Simulation summary

| Formula | System | Theory | Remark | Segregation energy at the most stable site, relative to an interstitial site in bulk Mo (negative = favorable segregation) [eV] |
|---|---|---|---|---|
| oxygen at the Σ11 (113)[1-10] symmetric tilt boundary of body-centered cubic Mo | 1 solute atom per 0.99 nm² | DFT-r2SCAN | this method missed its lab check | -2.50 |